Task: estimate the r2SCAN+rVV10 result for the reaction O-SiH3* + N2O → O-SiH2(OH)* + N2 (oxidant's insertion; following O-H* + SiH3(NiPr2) → O-SiH3* + HNiPr2; the grafted Si is bonded to one O of the surface) on alpha-cristobalite SiO2 (101) surface, single silanol coverage 4.9 /nm² (1.63 nm² supercell).
Answer: Si-O distance at the transition state (a bond that the reaction forms) 2.71 Å, H-O distance at the transition state (a bond that the reaction forms) 1.37 Å, Si-H distance at the transition state (a bond that the reaction breaks) 1.57 Å, O-N distance at the transition state (a bond that the reaction breaks) 1.56 Å and lower bound on the transition state's imaginary frequency 962 cm-1

Task: estimate the r2SCAN+rVV10 result for the etch step (*Si)(*SiH)2SiH + H2O(g) → (*Si)(*SiH)SiH(OH) + *SiH2 (H2O breaking the Si-Si chain bond) on Si(110), with one H on each top Si atom (1.25 nm² cell).
Answer: Si-O distance at the transition state (a bond that the reaction forms) 1.81 Å, Si-H distance at the transition state (a bond that the reaction forms) 1.88 Å, O-H distance at the transition state (a bond that the reaction breaks) 1.12 Å, Si-Si distance at the transition state (a bond that the reaction breaks) 3.09 Å and lower bound on the transition state's imaginary frequency 614 cm-1

Q: What does r2SCAN+rVV10 give for the etch step (*Ge)(*GeH)(*Si)SiH + H2O(g) → (*Ge)(*Si)SiH(OH) + *GeH2 (H2O breaking the Si-Ge dimer bond) on Si0.5Ge0.5(100)-(2×1) surface, each dimer atom capped by one H (initial Si site coordination: 1 H at 1.49 Å + 1 Si at 2.36 Å + 2 Ge at 2.40/2.45 Å, A_cell = 1.22 nm²) (remark: one random arrangement of the alloy)?
A: The Si-O distance at the transition state (a bond that the reaction forms) is 1.93 Å, the Ge-H distance at the transition state (a bond that the reaction forms) is 2.34 Å, the O-H distance at the transition state (a bond that the reaction breaks) is 0.99 Å, the Si-Ge distance at the transition state (a bond that the reaction breaks) is 3.05 Å and the lower bound on the transition state's imaginary frequency is 193 cm-1.

Task: estimate the r2SCAN+rVV10 result for the reaction SiMe3(NEt2) → SiMe3* + NEt2* (SiMe3(NEt2) = (diethylamino)trimethylsilane) on amorphous Al2O3 with 7.2 OH per nm² (1.11 nm² cell) (remark: one patch of a glass that a learned potential made; the slab has a lower form).
Answer: Si-O distance at the transition state (a bond that the reaction forms) 1.83 Å, N-Al distance at the transition state (a bond that the reaction forms) 1.99 Å, Si-N distance at the transition state (a bond that the reaction breaks) 2.36 Å and lower bound on the transition state's imaginary frequency 97 cm-1

Task: estimate the r2SCAN+rVV10 result for the etch step (*N)2(*NH)Si(OH) + H2O(g) → (*N)2Si(OH)2···*NH2 (H2O adding across the Si-N back bond (to *NH)) on β-phase Si3N4 (0001) surface functionalized with NH2 at 6.0 groups/nm² and NH at 6.0 groups/nm² (cell area 1.50 nm²).
Answer: Si-O distance at the transition state (a bond that the reaction forms) 2.24 Å, N-H distance at the transition state (a bond that the reaction forms) 1.08 Å, O-H distance at the transition state (a bond that the reaction breaks) 1.46 Å and lower bound on the transition state's imaginary frequency 314 cm-1